Simulation summary

Formula & Space group & Case & Theory & Remark & Result \\
\hline
V$_2$ScAgO$_7$ & C2 & n-type carriers & HSE06 with spin–orbit coupling & - & Seebeck coefficient (1e+18 cm⁻³ doping, 300 K) -673 μV/K; Seebeck coefficient (1e+19 cm⁻³ doping, 300 K) -475 μV/K; Seebeck coefficient (1e+20 cm⁻³ doping, 300 K) -280 μV/K; Seebeck coefficient (1e+21 cm⁻³ doping, 300 K) -108 μV/K \\
PtP$_2$S$_6$ & C2 & n-type carriers & HSE06 with spin–orbit coupling & - & Seebeck coefficient (1e+18 cm⁻³ doping, 300 K) -588 μV/K; Seebeck coefficient (1e+19 cm⁻³ doping, 300 K) -395 μV/K; Seebeck coefficient (1e+20 cm⁻³ doping, 300 K) -232 μV/K; Seebeck coefficient (1e+21 cm⁻³ doping, 300 K) -103 μV/K \\
AgY$_3$O$_6$ & P$\bar{1}$ & n-type carriers & HSE06 with spin–orbit coupling & - & Seebeck coefficient (1e+18 cm⁻³ doping, 300 K) -594 μV/K; Seebeck coefficient (1e+19 cm⁻³ doping, 300 K) -396 μV/K; Seebeck coefficient (1e+20 cm⁻³ doping, 300 K) -208 μV/K; Seebeck coefficient (1e+21 cm⁻³ doping, 300 K) -69 μV/K \\
CoPdP & P4/nmm & electrons & r²SCAN with spin–orbit coupling & The undoped crystal's own electrons and holes change the coefficient by 10 μV/K or more up to 10²¹ per cm³ at 300 K, up to 10²¹ at 600 K and up to 10²¹ at 900 K, and the second set's often at heavier doping and lower temperature too. Those values hang on the overlap, and on giving electrons and holes the same relaxation time. r2SCAN can close a real gap. HSE06 gives these bands no gap & Seebeck coefficient (1e+18 cm⁻³ doping, 300 K) -29 μV/K; Seebeck coefficient (1e+19 cm⁻³ doping, 300 K) -29 μV/K; Seebeck coefficient (1e+20 cm⁻³ doping, 300 K) -30 μV/K; Seebeck coefficient (1e+21 cm⁻³ doping, 300 K) -32 μV/K \\
SnAu$_2$CaS$_4$ & I222 & p-type carriers & r²SCAN with spin–orbit coupling & - & Seebeck coefficient (1e+18 cm⁻³ doping, 300 K) 463 μV/K; Seebeck coefficient (1e+19 cm⁻³ doping, 300 K) 268 μV/K; Seebeck coefficient (1e+20 cm⁻³ doping, 300 K) 100 μV/K; Seebeck coefficient (1e+21 cm⁻³ doping, 300 K) 28 μV/K \\
InTaO3 & C2/m & holes & HSE06 with spin–orbit coupling & - & Seebeck coefficient (1e+18 cm⁻³ doping, 300 K) 675 μV/K; Seebeck coefficient (1e+19 cm⁻³ doping, 300 K) 477 μV/K; Seebeck coefficient (1e+20 cm⁻³ doping, 300 K) 282 μV/K; Seebeck coefficient (1e+21 cm⁻³ doping, 300 K) 102 μV/K \\
WSb2O6 & P-1 & electrons & r²SCAN with spin–orbit coupling & - & Seebeck coefficient (1e+18 cm⁻³ doping, 300 K) -530 μV/K; Seebeck coefficient (1e+19 cm⁻³ doping, 300 K) -332 μV/K; Seebeck coefficient (1e+20 cm⁻³ doping, 300 K) -137 μV/K; Seebeck coefficient (1e+21 cm⁻³ doping, 300 K) -17 μV/K \\
Ti$_2$Ca$_3$O$_7$ & I4/mmm & n-type carriers & r²SCAN with spin–orbit coupling & - & Seebeck coefficient (1e+18 cm⁻³ doping, 300 K) -519 μV/K; Seebeck coefficient (1e+19 cm⁻³ doping, 300 K) -322 μV/K; Seebeck coefficient (1e+20 cm⁻³ doping, 300 K) -141 μV/K; Seebeck coefficient (1e+21 cm⁻³ doping, 300 K) -28 μV/K \\
Au$_3$CsS$_2$ & P$\bar{3}$m1 & p-type carriers & HSE06 with spin–orbit coupling & - & Seebeck coefficient (1e+18 cm⁻³ doping, 300 K) 474 μV/K; Seebeck coefficient (1e+19 cm⁻³ doping, 300 K) 284 μV/K; Seebeck coefficient (1e+20 cm⁻³ doping, 300 K) 119 μV/K; Seebeck coefficient (1e+21 cm⁻³ doping, 300 K) 34 μV/K \\
V$_2$O$_5$ & C2/m & p-type carriers & HSE06 with spin–orbit coupling & - & Seebeck coefficient (1e+18 cm⁻³ doping, 300 K) 737 μV/K; Seebeck coefficient (1e+19 cm⁻³ doping, 300 K) 539 μV/K; Seebeck coefficient (1e+20 cm⁻³ doping, 300 K) 343 μV/K; Seebeck coefficient (1e+21 cm⁻³ doping, 300 K) 159 μV/K \\
Ga$_2$Cu$_2$TeSe$_3$ & C2 & p-type carriers & HSE06 with spin–orbit coupling & - & Seebeck coefficient (1e+18 cm⁻³ doping, 300 K) 456 μV/K; Seebeck coefficient (1e+19 cm⁻³ doping, 300 K) 270 μV/K; Seebeck coefficient (1e+20 cm⁻³ doping, 300 K) 122 μV/K; Seebeck coefficient (1e+21 cm⁻³ doping, 300 K) 47 μV/K \\
tuite (Ca$_3$P$_2$O$_8$) & - & p-type carriers & r²SCAN with spin–orbit coupling & - & Seebeck coefficient (1e+18 cm⁻³ doping, 300 K) 736 μV/K; Seebeck coefficient (1e+19 cm⁻³ doping, 300 K) 538 μV/K; Seebeck coefficient (1e+20 cm⁻³ doping, 300 K) 342 μV/K; Seebeck coefficient (1e+21 cm⁻³ doping, 300 K) 161 μV/K \\
FeMg$_2$BaH$_8$ & P$\bar{3}$m1 & n-type carriers & r²SCAN with spin–orbit coupling & - & Seebeck coefficient (1e+18 cm⁻³ doping, 300 K) -560 μV/K; Seebeck coefficient (1e+19 cm⁻³ doping, 300 K) -363 μV/K; Seebeck coefficient (1e+20 cm⁻³ doping, 300 K) -176 μV/K; Seebeck coefficient (1e+21 cm⁻³ doping, 300 K) -50 μV/K \\
Al2(PO4)(OH)3 & C2/m & electrons & r²SCAN with spin–orbit coupling & - & Seebeck coefficient (1e+18 cm⁻³ doping, 300 K) -401 μV/K; Seebeck coefficient (1e+19 cm⁻³ doping, 300 K) -211 μV/K; Seebeck coefficient (1e+20 cm⁻³ doping, 300 K) -67 μV/K \\
PbSbO$_2$Cl & Cmcm & p-type carriers & HSE06 with spin–orbit coupling & - & Seebeck coefficient (1e+18 cm⁻³ doping, 300 K) 594 μV/K; Seebeck coefficient (1e+19 cm⁻³ doping, 300 K) 396 μV/K; Seebeck coefficient (1e+20 cm⁻³ doping, 300 K) 202 μV/K; Seebeck coefficient (1e+21 cm⁻³ doping, 300 K) 51 μV/K \\
AlInSrTe$_4$ & P4/nbm & n-type carriers & r²SCAN with spin–orbit coupling & The undoped crystal's own electrons and holes change the coefficient by 10 μV/K or more up to 10¹⁸ per cm³ at 900 K, and the second set's often at heavier doping and lower temperature too. Those values hang on the gap, and on giving electrons and holes the same relaxation time. r2SCAN usually makes a gap too narrow. HSE06 gives these bands a gap of 1.27 eV & Seebeck coefficient (1e+18 cm⁻³ doping, 300 K) -324 μV/K; Seebeck coefficient (1e+19 cm⁻³ doping, 300 K) -146 μV/K; Seebeck coefficient (1e+20 cm⁻³ doping, 300 K) -52 μV/K \\